{"compound": "HfYLaSe₅", "space_group": "#11", "method": "r2SCAN+rVV10", "average volume per atom [Å³ per atom]": 26.2}
{"compound": "Ti₄InN₅", "space_group": "#166", "method": "r2SCAN meta-GGA", "average volume per atom [Å³ per atom]": 10.1}
{"compound": "Ga₃LuO₆", "space_group": "#142", "method": "r2SCAN meta-GGA", "average volume per atom [Å³ per atom]": 11.1}
{"compound": "Al₂FeMn", "space_group": "#225", "system": "nonmagnetic calculation", "method": "r2SCAN meta-GGA", "average volume per atom [Å³ per atom]": 11.8}
{"compound": "WNiCu₂O₅", "space_group": "#2", "method": "r2SCAN+U", "average volume per atom [Å³ per atom]": 11.5}
{"compound": "AgRu₃Fe₃", "space_group": "#25", "method": "r2SCAN meta-GGA", "average volume per atom [Å³ per atom]": 13.5}
{"compound": "Fe₃MnB₅", "space_group": "#63", "method": "r2SCAN meta-GGA", "average volume per atom [Å³ per atom]": 8.0}
{"compound": "ZrGa₃O₆", "space_group": "#148", "method": "r2SCAN meta-GGA", "average volume per atom [Å³ per atom]": 12.2}